Simulation summary

Crystal, System, Method, Remark, Result
α-quartz SiO2(0001) surface at a geminal hydroxyl coverage of 9.7 nm⁻², "B atom (bonded to 3 F, and to O of the surface) of intact adsorbed BF3, coverage = 0.70/nm2", HSE06 ΔSCF on r2SCAN+rVV10 geometries, not checked against measurements, boron 1s core-electron binding energy shift (ΔCEBE) from B bonded to 3 F in gaseous BF3 -2.65 eV
CHCN* → CH* + CN* on Al-terminated RuAl(100), -, optB88-vdW//rev-vdW-DF2, the same calculation in rev-vdW-DF2 missed its lab check, activation energy from the adsorbed reactant 2.08 eV
"dissociative electron ionisation of an isolated Se(OH)2 molecule into Se(OH)⁺, neutral OH and 2 outgoing electrons", -, r2SCAN-D4//ωB97X-D3(BJ), not checked against measurements, 0 K thermochemical limit for the reaction 11.88 eV
gas-phase reaction ZnH2 + HF → ZnHF + H2, -, r2SCAN-D4//PBE0-D3(BJ), not checked against measurements, ΔH_298K for the reaction -81.9 kJ mol⁻¹